1. clean Mo(110) surface, surface Mo atom (bonded to 10 Mo, and to O and Cu of the adsorbate; 0.1 Å above the adsorbate-free surface's top heavy atom) beside the adsorbed product of the step Cu(acac)2 → Cu(acac)* + acac*, coverage 0.89 per nm²: r2SCAN+rVV10 (remark: the product may have lower forms) shortest Mo–Mo bond 2.69 Å, upper end of the Mo–Mo bond-length range 3.25 Å, substrate–adsorbate bond distance d(Mo–O) 2.08 Å, substrate–adsorbate bond distance d(Mo–Cu) 2.61 Å